Cu2Ag7 [P-31m], at 12 GPa
functional: AM05
density of states within about 0.2 eV of the Fermi level: 0.226 states/eV per atom

Cr$_6$InP [Pm-3], in the Cr$_6$AlP lattice
functional: r2SCAN+rVV10
density of states within about 0.2 eV of the Fermi level: 0.641 states/eV per atom

Mo$_2$In$_2$C [P6$_3$/mmc]
functional: DFT-LDA
density of states within about 0.2 eV of the Fermi level: 0.519 states/eV per atom

PdNi$_5$ [P-62m]
functional: PBEsol+SOC
density of states within about 0.2 eV of the Fermi level: 1.968 states/eV per atom
largest spin moment on one atom: 0.674 μB
largest orbital moment on one atom, in size: 0.055 μB

Ti$_5$Cu$_3$Co$_2$ [P3m1]
functional: HSE06 hybrid DFT
density of states within about 0.2 eV of the Fermi level: 0.444 states/eV per atom
spin polarisation near the Fermi level: 1.23 %
largest spin moment on one atom: 2.079 μB

Hf2CSe [P63/mmc]
functional: r2SCAN meta-GGA
density of states within about 0.2 eV of the Fermi level: 0.166 states/eV per atom

Pt$_3$Ni$_4$Cu [I4/mmm], at p = 15 GPa
functional: r2SCAN meta-GGA
density of states within about 0.2 eV of the Fermi level: 1.085 states/eV per atom
spin polarisation near the Fermi level: -69.26 %
largest spin moment on one atom: 0.803 μB

Nb$_3$W$_2$Mo$_2$ [R-3m]
functional: HSE06 hybrid DFT
density of states within about 0.2 eV of the Fermi level: 0.449 states/eV per atom

Fe$_2$Ni$_7$ [P-62m]
functional: r2SCAN meta-GGA
density of states within about 0.2 eV of the Fermi level: 0.808 states/eV per atom
spin polarisation near the Fermi level: -65.53 %
largest spin moment on one atom: 2.974 μB

Sc$_4$RuCo$_2$Zn [R-3m]
functional: r2SCAN+rVV10
density of states within about 0.2 eV of the Fermi level: 0.546 states/eV per atom

Co$_2$NiAg$_3$ [P3m1], +2% (0001) biaxial strain
functional: r2SCAN meta-GGA
density of states within about 0.2 eV of the Fermi level: 0.719 states/eV per atom
spin polarisation near the Fermi level: -60.74 %
largest spin moment on one atom: 2.030 μB

LuIrAl [P-62m], -3.6% (0001) biaxial strain
functional: LDA (VWN)
density of states within about 0.2 eV of the Fermi level: 0.773 states/eV per atom